Simulation summary

- MoAs14O24 (P1): a calculation of effective masses (r2SCAN on HSE06's structure, without spin-orbit coupling) closest approach in energy of the top valence band to the next lower band around the VBM 0.00 eV, hole effective mass in the lightest direction 26.84 m_0, energy separation between the VBM and the opposite-spin valence band edge 0.00 eV, splitting between the top two valence bands at the VBM 0.05 eV